compound; system; functional; remark; Co 2p3/2 binding energy (referenced to the Fermi level, calibrated to one measured line) [eV]
bare CoSi2(111), ending in a Si-Co-Si trilayer; "surface Co atom (bonded to 7 Si, and to Si of the adsorbate; 0.5 Å below the adsorbate-free surface's top heavy atom; one of 2 alike) beside reacted trisilylamine (split into H7NSi3 (on Co and Si), H (on Co) and H (on Co and Si)), coverage 0.91 per nm²"; RPBE ΔSCF on r2SCAN+rVV10 geometries; "its lab check passed, but had no case like this; its calibration, in a metal, may not carry over; other products may be lower"; 778.90
pristine Co(0001); "surface Co atom (bonded to 9 Co, and to Si of the adsorbate; 0.1 Å below the adsorbate-free surface's top heavy atom) beside reacted Si(nPr)Cl3 (split into C3H7ClSi (on Co) and 2 × Cl (on Co)), coverage 1.19 per nm²"; PBEsol ΔSCF on r2SCAN+rVV10 geometries; "its lab check passed, but had no case like this; its calibration, in a metal, may not carry over; other products may be lower; about the mean of a spin-split line"; 778.36